{"compound": "β-Si3N4(0001) with 6.0 OH and 6.0 NH per nm², carrying the product of O-H* + Ru(acac)2(CO)2 → O-Ru(acac)(CO)2* + Hacac", "system": "H2 adsorbed, 1.50 nm² cell", "method": "transition-state theory on ωB97M-V//r2SCAN+rVV10", "remark": "not checked against measurements; the precursor's own reaction is doubtful; the slab has a lower form", "activation energy for molecular desorption from the Arrhenius equation at 250 °C [eV]": 0.28, "log10 of the rate constant for non-dissociative desorption in s⁻¹ at 150 °C": 12.1, "log10 of the rate constant for non-dissociative desorption in s⁻¹ at 250 °C": 12.8}
{"compound": "TiN(111) terminated by a full O overlayer where the next N plane would sit, with one H per three O", "system": "reaction O-H* + Ru(acac)2(CO)2 → O-Ru(acac)(CO)2* + Hacac (Ru(acac)2(CO)2 = bis(acetylacetonato)dicarbonylruthenium), in-plane cell area 1.62 nm²", "method": "rev-vdW-DF2//r2SCAN+rVV10", "remark": "r2SCAN+rVV10 missed its lab check on barriers; from a constrained structure, not a true saddle; its electronic state is in doubt", "transition-state energy relative to the adsorbed state [eV]": 0.76, "TS energy relative to separated reactants [eV]": -0.09}
{"compound": "clean (110) surface of tungsten", "system": "reaction Al(iBu)3 → C12H26Al* + H* (by C-H scission; Al(iBu)3 = triisobutylaluminium) at a full inhibitor layer of butanethiol (bound by BuSH → C4H9S* + ½ H2; 6.1 per nm²), less one molecule per cell,, 10 Pa gas pressure, 1.48 nm² cell", "method": "transition-state theory on rev-vdW-DF2//r2SCAN+rVV10", "remark": "not checked against measurements; an unconfirmed saddle; the reference layer relaxed to a lower form; with estimated vibrations", "E_a(from adsorbed state, 250 °C) in the Arrhenius rate law [eV]": 1.11, "log k (base 10, k in s⁻¹) for the surface reaction from the adsorbed state at 250 °C": 1.1, "log10(k_−1/s⁻¹) for the reverse step at 250 °C": 9.1, "log10 of the reactive sticking coefficient at 250 °C": -13.1}
{"compound": "Ru(0001), with a quarter layer of O in hcp hollows (2×2)", "system": "reaction Hf(OtBu)4 → C16H35HfO4* + H* (by C-H scission, on the surface's metal atoms; Hf(OtBu)4 = tetrakis(tert-butoxo)hafnium), 1.76 nm² cell, gas at 10 Pa", "method": "transition-state theory on rev-vdW-DF2//r2SCAN+rVV10", "remark": "this method missed its lab check on sticking probabilities; with estimated vibrations", "log10 of the reactive sticking coefficient at 250 °C": -0.9}
{"compound": "HfO₂(-111) (monoclinic, hydroxylated, terminal OH 2.3/nm², bridging OH 2.3/nm²)", "system": "RuO4 adsorbed, in-plane cell area 1.31 nm²", "method": "transition-state theory on r2SCAN+rVV10", "remark": "not checked against measurements", "activation energy for molecular desorption from the Arrhenius equation at 250 °C [eV]": 1.41, "log10 of the desorption prefactor of the molecularly adsorbed species in s⁻¹ at 250 °C": 17.8, "log10 of the rate constant for non-dissociative desorption in s⁻¹ at 150 °C": 0.9, "log10 of the rate constant for non-dissociative desorption in s⁻¹ at 250 °C": 4.2, "log10 of the rate constant for non-dissociative desorption in s⁻¹ at 350 °C": 6.3, "log10 of the rate constant for non-dissociative desorption in s⁻¹ at 450 °C": 7.9}
{"compound": "(101) surface of α-cristobalite SiO₂ at a coverage of 4.9 OCH₃ nm⁻²", "system": "reaction OMe* + MoOCl4 → Cl* + MoOCl3(OMe), in-plane cell area 1.63 nm²", "method": "ωB97M-V//r2SCAN+rVV10", "remark": "not checked against measurements", "ΔE_r for forming the adsorbed products from the non-interacting reactants [eV]": -0.40, "overall reaction energy, separated reactants to separated products [eV]": 0.07, "byproduct desorption energy, E_des [eV]": 0.48}
{"compound": "clean (110) surface of molybdenum", "system": "reaction [C4H7O]* + MoF6 → F* + [C4H7O]MoF5* at a full inhibitor layer of butanal (bound by butanal → C4H7O* + ½ H2; 5.9 per nm²), in-plane cell area 1.54 nm²", "method": "r2SCAN+rVV10", "remark": "other bonds change too", "q_Bader of the reacting O atom at the transition state [e]": -1.17, "q_Bader of the reacting F atom at the transition state [e]": -0.73}
{"compound": "disordered RuO₂ layer on Ru(0001), with 3.8 OH per nm² (a model of ruthenium's native oxide)", "system": "H2O adsorbed on a full inhibitor layer of (dimethylamino)trimethylsilane (bound by SiMe3(NMe2) + H* → SiC3H9* + C2H7N; 2.5 per nm²), in-plane cell area 1.57 nm²", "method": "r2SCAN+rVV10", "remark": "one patch of a glass that a learned potential made", "minimum interatomic distance between O of the adsorbed molecule and Ru of the substrate surface [Å]": 2.13, "minimum interatomic distance between H of the adsorbed molecule and O of the substrate surface [Å]": 1.49, "largest O-H bond stretch on adsorption [%]": 6, "Q_Bader(adsorbate) [e]": 0.11}
{"compound": "clean (111) surface of copper", "system": "reaction Hf(OiPr)4 → C12H27HfO4* + H* (by C-H scission; Hf(OiPr)4 = tetraisopropoxohafnium) at a full inhibitor layer of acetic acid (bound by AcOH → C2H3O2* + ½ H2; 6.7 per nm²), in-plane cell area 1.48 nm²", "method": "optB88-vdW//r2SCAN+rVV10", "remark": "not checked against measurements; the inhibitors move aside, over an unknown barrier", "TS energy relative to separated reactants [eV]": 1.90, "transition-state energy relative to the adsorbed state [eV]": 2.98, "change in transition-state energy due to the inhibitor (inhibited − uninhibited, most favorable site on each) [eV]": 2.60}
{"compound": "clean c-TaN(100), distorted", "system": "reaction SiMe3(NMe2) → SiMe3* + NMe2* (SiMe3(NMe2) = (dimethylamino)trimethylsilane), in-plane cell area 1.54 nm²", "method": "r2SCAN+rVV10", "remark": "the ideal slab's distortion is peculiar to this cell; the saddle may be that of another motion", "q_Bader of the reacting Si atom at the transition state [e]": 2.95, "q_Bader of the reacting N atom at the transition state [e]": -1.38}
{"compound": "clean (111) surface of iridium", "system": "MoO2Cl2 adsorbed on a full inhibitor layer of aniline (bound by aniline → aniline*; 1.3 per nm²), less one molecule per cell,, 10 Pa gas pressure, 1.59 nm² cell", "method": "transition-state theory on r2SCAN+rVV10", "remark": "not checked against measurements; a better pose may have been missed; with estimated vibrations", "log10(equilibrium coverage) of the molecularly adsorbed species at 400 °C, as a fraction of sites and with reactions neglected": 0.0}